IrRh2Pt(11-20) surface [No. 166], 6.8 Å film
functional: r²SCAN+SOC
remark: doubtful: it includes the strain energy of another functional's geometry
surface energy γ: 2.57 J/m2

eta-AuSn4(010) surface [No. 68], 5.9 Å film
functional: CHGNet 0.3.0 (machine-learned potential)
surface energy γ: 0.18 J/m2

B2 YAl(110) surface, 10.1 Å film
functional: PBEsol
surface energy γ: 1.22 J/m2

Co3Ga2Ge2(100) surface [No. 71], 7.8 Å film
functional: MACE-MPA-0 (machine-learned potential)
surface energy γ: 1.08 J/m2

MgRh3In2(110) surface [No. 123], 6.7 Å film
functional: r²SCAN
surface energy γ: 1.53 J/m2

AuCu3In(001) surface [No. 74], 12.7 Å film
functional: r²SCAN
surface energy γ: 1.23 J/m2

K2CaBr4 [C2/m], (100) surface, 12.2 Å film
functional: r²SCAN
surface energy γ: 0.15 J/m2

CaAuGa(100) surface [No. 12], 7.7 Å film
functional: PET-MAD-S 1.6 (machine-learned potential)
surface energy γ: 1.06 J/m2

Fe5AlSi4(101) surface [No. 123], 10.8 Å film
functional: LDA
remark: doubtful: it includes the strain energy of another functional's geometry
surface energy γ: 3.55 J/m2

CsNa2TaS4(100) surface [No. 121], 14.4 Å film
functional: LDA
remark: doubtful: it includes the strain energy of another functional's geometry
surface energy γ: 0.27 J/m2

CsClF6(11-20) surface [No. 148], 11.8 Å film
functional: r²SCAN
surface energy γ: 0.09 J/m2

ordered GaAs0.6Sb0.4(100) surface [No. 119], 4.1 Å film
functional: HISS
surface energy γ: 0.53 J/m2

Ba4GaO(110) surface [No. 31], 12.4 Å film
functional: HSE12s
remark: doubtful: it includes the strain energy of another functional's geometry
surface energy γ: 0.41 J/m2

Mg2Cu3P [P63/mmc], (10-10) surface, 4.3 Å film
functional: PET-OMat-S (machine-learned potential)
surface energy γ: 1.14 J/m2

SrAg2SbAs(100) surface [No. 129], 6.9 Å film
functional: HSE06
remark: doubtful: it includes the strain energy of another functional's geometry
surface energy γ: 0.59 J/m2

LaRuSn3(100) surface [No. 107], 9.5 Å film
functional: r²SCAN+SOC
surface energy γ: 0.94 J/m2

calcium silicon nitride(110) surface [No. 122], 7.4 Å film
functional: HSE06
surface energy γ: 1.53 J/m2

VAgAl2 [P4/mmm], (110) surface, 3.9 Å film
functional: HSE06
remark: doubtful: it includes the strain energy of another functional's geometry
surface energy γ: 1.49 J/m2

FeRh4 [I4/mmm], (001) surface, 9.2 Å film
functional: r²SCAN
remark: not the ground state; doubtful
surface energy γ: 2.74 J/m2

WNi2Cu(110) surface [No. 123], 3.8 Å film
functional: LDA
surface energy γ: 3.19 J/m2

Rh2Ni3 [Immm], (001) surface, 19.2 Å film
functional: HSE06
remark: doubtful: it includes the strain energy of another functional's geometry
surface energy γ: 1.35 J/m2

wolframite-type scandium niobate(010) surface, 17.0 Å film
functional: mBEEF
remark: doubtful: it includes the strain energy of another functional's geometry
surface energy γ: 0.88 J/m2

ScSe [P-6m2], (11-20) surface, 5.4 Å film
functional: PBEsol
surface energy γ: 1.03 J/m2

Hf2CN4 [P-3m1], (11-20) surface, 8.8 Å film
functional: LAK
remark: doubtful: it includes the strain energy of another functional's geometry
surface energy γ: 1.48 J/m2

CaMgIn(100) surface [No. 129], 4.4 Å film
functional: HSE06
remark: doubtful: it includes the strain energy of another functional's geometry
surface energy γ: 0.73 J/m2

PtAgCu2(110) surface [No. 123], 3.9 Å film
functional: r²SCAN+SOC
remark: doubtful: it includes the strain energy of another functional's geometry
surface energy γ: 1.65 J/m2

Sc2Mn2CSi2(100) surface [No. 139], 7.5 Å film
functional: r²SCAN+rVV10
remark: doubtful: it includes the strain energy of another functional's geometry
surface energy γ: 1.81 J/m2

TaNb2O6(001) surface [No. 136], 13.1 Å film
functional: r²SCAN
surface energy γ: 1.35 J/m2

Mg5LaY2(100) surface [No. 139], 10.6 Å film
functional: PBEsol
surface energy γ: 0.99 J/m2

SrAuP(001) surface [No. 198], 9.8 Å film
functional: SevenNet-0 (machine-learned potential)
surface energy γ: 0.55 J/m2

CoSn4 [Ccce], (110) surface, 8.2 Å film
functional: HSE06
remark: doubtful: it includes the strain energy of another functional's geometry
surface energy γ: 0.69 J/m2

IrCo2Al4(0001) surface [No. 166], 6.5 Å film
functional: HSE06
remark: doubtful: it includes the strain energy of another functional's geometry
surface energy γ: 1.96 J/m2